First-principles data

Task: estimate the r2SCAN result for V6Li2O13 [C2/m].
Answer: largest atomic moment 1.10 μB, magnetisation 0.30 T, size of the spin polarisation at Fermi level 100 % and lead of parallel spins over the best other order 5 meV per magnetic atom

Q: What does r2SCAN give for AlNaPH [P3m1]?
A: The volume is 17.5 Å³ per atom.

Task: estimate the r2SCAN result for Ga2SiS [I-42d].
Answer: bulk modulus 69 GPa

Task: estimate the PBEsol result for the (110) surface plane of Ni3Nb3C [Fd-3m] (no spin).
Answer: surface energy 2.64 J/m²

Q: What does r2SCAN give for GdAsO3 [P21/c]?
A: The calculated band gap is 3.00 eV.

Task: estimate the r2SCAN+rVV10 result for AlLiTe2 [I-42d].
Answer: magnetic moment 0.00 μB per atom

Q: What does r2SCAN give for Al2CaO4 [C2]?
A: The formation energy is -3.30 eV per atom.
In the lab, Al2CaO4 (P21/c) shows a formation enthalpy of -556.18 kcal/mol (298 K).

Task: estimate the r2SCAN result for the (105) surface plane of Ir3Fe2 [I4/mmm].
Answer: surface energy 2.33 J/m²